First-principles data

| crystal | space group | case | method | remark | result |
|---|---|---|---|---|---|
| Ba3Al2Sn2(100) slab | Immm | 4.6 Å thick | PBEsol | - | mean density of states in a window of roughly ±0.2 eV centred on EF 1.180 states/eV per atom |
| EuHg3 | P63/mmc | - | HSE06 | not the ground state | theoretical energy band gap 0.00 eV |
| V2Mo2Al3 | R-3m | - | HSE06 | doubtful: it includes the strain energy of another functional's geometry | formation energy from the elements -0.26 eV atom⁻¹ |
| 2H-WSe2 | - | Se-site Sb, on 1 of 16 sublattice sites | HSE06 | - | theoretical E_gap (HOMO-LUMO) 0.000 eV |
| Co3PdNi2 | P-6m2 | - | r2SCAN+rVV10 | doubtful: it includes the strain energy of another functional's geometry | formation energy from the elements 0.07 eV atom⁻¹ |
| Ti3Nb2Ru5 | P4/mmm | (101) surface, 6.0 Å film | r2SCAN+SOC | - | work function Φ 3.98 eV |
| ordered Mg0.125Zn0.875O | I-4m2 | Zn-site Ga (site 2 of 2), on 1 of 14 sublattice sites | GAM | - | reflectance R at λ = 589 nm 5.582 %; real refractive index (589 nm) 1.618; extinction coefficient κ (λ = 589 nm) 0.029; real refractive index (193 nm) 1.982; extinction coefficient κ (λ = 193 nm) 0.627 |
| MnCu2Ga(110) slab | Fm-3m | 8.3 Å thick | PBEsol+DMFT | - | largest persistent d-electron local moment in the paramagnet 3.830 μB; max. instantaneous d moment 3.913 μB |